Within HISS, the (11-20) surface of Cd2HgZn2Se5 (R3m) (4.2 Å film) is found to have an electron affinity of 3.53 eV.